First-principles data

monoclinic ordered In0.25Ga0.25Al0.5P(010) surface (Cm, #8), slab thickness = 9.9 Å
functional: PBE+D3(BJ)
electron affinity: 4.37 eV

cubic C(111) surface (Fd-3m, #227), d_slab = 6.2 Å, hydrogen termination
functional: PET-MAD-S 1.6 (machine-learned potential)
surface energy relative to the bulk and H2 molecules: -0.771 J/m²

orthorhombic CoNiGeSi(110) surface (Pmm2, #25), slab thickness = 8.9 Å
functional: DFT (LDA)
remark: doubtful: it includes the strain energy of another functional's geometry
surface energy: 1.41 J/m2

GaP(110) surface, slab thickness = 11.6 Å
functional: HSE06@PBE
calculated smallest direct gap: 2.441 eV
experiment: bulk GaP (F-43m): smallest direct gap 2.89 eV

Al (Fm-3m), Zn substituting for Al, 1 in 27
functional: WC
density of states within about 0.4 eV of the Fermi level: 0.371 states/eV per atom

YGaSe3 (P3m1), sheet, 2 layers
functional: DFT (LDA)
cleavage energy: 0.38 J/m2

tetragonal LiRh2Si2 (P4/mbm, #127), neutral rhodium vacancy, 30-atom host supercell, chemical potentials taken from the elemental phases
functional: r²SCAN+SOC
remark: doubtful: it includes the strain energy of another functional's geometry
defect formation energy: 2.45 eV

monoclinic LaScY2O6 (Cm, #8)
functional: DFT-PBEsol
remark: doubtful
hole mass (harmonic mean over directions): 1.078 m_e

orthorhombic ordered Cd0.8Zn0.2S0.4Se0.6 (Imm2, #44)
functional: PET-OMAD-S (machine-learned potential)
shear modulus (Hill average): 17.11 GPa
Young's modulus (Hill average): 46.58 GPa

B2 ZrRu (Pm-3m, #221), neutral zirconium antisite on the ruthenium site, 32-atom supercell, Zr-rich conditions
functional: MACE-MPA-0 (machine-learned potential)
defect formation energy: 1.12 eV

ordered Mg0.5Cd0.5Cl2, nanosheet
functional: revPBE+D3
electron affinity: 3.29 eV

trigonal Sc2InN3(10-10) surface (P-3m1, #164), slab thickness = 5.6 Å
functional: DFT-PBEsol
mean distance to the nearest neighbour: 2.026 Å
distance between the film's outermost nuclei: 4.441 Å
shortest distance between two atoms: 1.985 Å

HfN (P63/mmc), (10-10) surface, 5.4 Å film
functional: DFT-PBEsol
surface energy: 2.30 J/m2

hexagonal TiPdGe(10-10) surface (P-62m, #189), slab thickness = 9.5 Å
functional: DFT-PBEsol
work function: 4.53 eV

CsCl-type AlFe(110) surface, slab thickness = 10.1 Å
functional: DFT-PBE
remark: doubtful: it includes the strain energy of another functional's geometry
surface energy: 1.92 J/m2

FeNiB2 (Pmn21), (010) surface, 5.1 Å film
functional: DFT-PBE
remark: doubtful
density of states within about 0.2 eV of the Fermi level: 0.789 states/eV per atom

monoclinic Mg5ZnO6 (C2/m, #12), fluorine replacing oxygen (next to 6 Mg), 1 in every 12 substituted
functional: DFT-PBE
lattice constant a: 15.86 Å
lattice constant b: 3.055 Å
lattice constant c: 5.296 Å
mean distance from the doped site to its 6 nearest neighbours: 2.257 Å
change in volume per atom: 4.207 %

alpha-ThSi2-type SrSi2
functional: DFT-PBEsol
density of states within about 0.2 eV of the Fermi level: 0.273 states/eV per atom

Cs3Bi2AsF18 (P-3)
functional: PET-MAD-S 1.6 (machine-learned potential)
shear modulus (Hill average): 6.58 GPa
Young's modulus (Hill average): 17.02 GPa
highest zone-centre vibration of the computed cell: 676.8 cm⁻¹
energy of mixing from CsAsF6 and CsBiF6 in the R-3 structure: 3.500 meV/atom
Poisson's ratio (Hill average): 0.294
longitudinal speed of sound in a polycrystal: 2.206 km/s

Cd2HgS2Te (P3m1), neutral Te-on-Hg antisite, 24-atom cell
functional: DFT-HSE06
calculated widest gap near the Fermi level: 0.554 eV
calculated gap between filled and empty levels: 0.554 eV

In6P4SbAs (C222), neutral In vacancy (next to 1 As, 2 P and 1 Sb), 24-atom cell, from the pure elements
functional: MACE-MPA-0+D3(BJ) (machine-learned potential)
defect formation energy: 2.07 eV

ZrBeSi (P63/mmc)
functional: DFT-HSE06
calculated band gap: 0.00 eV

triclinic SnGe4Si7 (P1, #1), antimony replacing germanium (site 1 of 4), 1 in every 8 substituted
functional: PET-MAD-S 1.6 (machine-learned potential)
substitution energy: 0.73 eV

Be2LaYO5 (Cc)
functional: SevenNet-l3i5 (machine-learned potential)
bulk modulus: 137 GPa